Calculated properties

| formula | space group | system | theory | remark | result | measured |
|---|---|---|---|---|---|---|
| VSn | No. 139 | - | SevenNet-l3i5 (machine-learned potential) | - | volume 19.3 Å³/atom | - |
| Ti₄N₅ | No. 87 | - | MACE-MPA-0 (machine-learned potential) | - | lowest optical phonon at the zone centre (negative if imaginary) 116.2 cm⁻¹ | - |
| In₃AlO₆ | No. 187 | ε_[112̄0] = -0.8%, uniaxial | GW (G₀W₀@HSE06) | - | calculated band gap 3.36 eV | - |
| CoNiGa₂ | No. 123 | - | HSE06 | without LO-TO splitting | top optical phonon 254 cm-1 | - |
| LaYSc2Au4Al4 | C2/m | - | r2SCAN | without LO-TO splitting | top optical phonon 336 cm-1 | - |
| MgMn₃SeTe₃ | No. 5 | - | PBEsol+DMFT | - | calculated band gap 2.30 eV | - |
| VCo₃Al₂ | No. 123 | - | r2SCAN | - | volume 11.6 Å³/atom | - |
| ZnCd₃SeTe₃ | No. 25 | - | PBEsol | - | lowest optical phonon at the zone centre (negative if imaginary) 29.99 cm⁻¹ | - |
| Na₂CoSnO₄ | No. 10 | - | HISS | - | largest spin moment on one atom 2.717 μB | - |
| SrAg₂Ga | No. 166 | ε_[11̄00] = +0.8%, uniaxial | HSE06 | - | calculated band gap 0.00 eV | - |
| ZnCd₃STe₃ | No. 8 | - | r2SCAN | - | density 5.515 g/cm³; mean distance to the nearest neighbour 2.554 Å; lattice constant a 8.854 Å; lattice constant b 8.907 Å; lattice constant c 7.617 Å; β of the conventional cell 125.0 ° | - |
| Sr2PdCu | R3m | - | MACE-MPA-0 (machine-learned potential) | - | shear modulus (Hill average) 10.01 GPa; Young's modulus (Hill average) 25.79 GPa; elastic constant C11 48.07 GPa; elastic constant C12 23.90 GPa; elastic constant C13 6.87 GPa; elastic constant C33 26.66 GPa | - |
| rhombohedral BaTiO3 | R3m | - | PBEsol | doubtful: two programs disagree under PBEsol | static permittivity 56.6 | static permittivity = 500 (trigonal perovskite, 173 to 203 K, approximate, below 100 MHz) |
| ScAgAl | No. 187 | - | MACE-MPA-0 (machine-learned potential) | without LO-TO splitting | top optical phonon 279 cm-1 | - |
| TiRuWN3 | P-6 | - | MS-B86bl | - | calculated band gap 0.00 eV | - |
| CaMg₇O₈ | No. 156 | - | PBEsol | - | lowest optical phonon at the zone centre (negative if imaginary) 123.1 cm⁻¹; mean electronic relative permittivity 3.142; long-wavelength refractive index (mean over directions) 1.772; birefringence (extraordinary less ordinary index) 0.024 | - |